Simulation summary

| crystal | space group | case | functional | remark | result |
|---|---|---|---|---|---|
| hydroxylated β-Ga2O3(010), with 5.8 terminal OH and 5.8 bridging OH per nm² | - | reaction O-H* + Ga(tBu)3 → O-Ga(tBu)2* + isobutane (first ligand exchange), 1.37 nm² cell | r2SCAN+rVV10 | - | ΔZPE‡ (transition state minus adsorbed state) -0.13 eV; ZPE(TS) − ZPE(separated reactants) -0.10 eV; zero-point energy correction to the adsorption energy before reaction 0.03 eV; change in zero-point energy from the separated reactants to the separated products 0.02 eV |
| Ir | #225 | interstitial Ar diffusion | r2SCAN+rVV10 on rescaled r2SCAN geometries | not checked against measurements; the small cell strains the interstitial, raising its energy; the small cell strains the saddle, raising its energy | 3D migration energy barrier E$_{m}$ without zero-point correction 1.18 eV; E$_{m}$ for 3D diffusion (incl. r2SCAN ZPE) 1.15 eV |